DFT results

With r2SCAN+D3, we obtain for BaGa2H2 in P-3m1 a magnetic moment per atom of 0.00 μB per atom. Calculations on defect chalcopyrite cadmium indium telluride with r2SCAN+rVV10 yield a magnetic moment per atom of 0.00 μB per atom.